Simulation summary

compound	case	method	remark	¹⁷O QCC (C_Q) [MHz]
gallium zinc oxide (amorphous, 1 Ga per 2 Zn)	O atom (bonded to 1 Ga and 3 Zn at 1.87 to 2.18 Å) (the higher in coupling of 2 such), pristine structure from quench run 4	r2SCAN with semicore states	such values missed their lab check; a learned potential made the glass	2.26